First-principles data

CsVCl6 (space group C2/m), (010) surface, 13.8 Å film
functional: PET-OMAD-S (machine-learned potential)
surface energy per unit area: 0.04 J/m²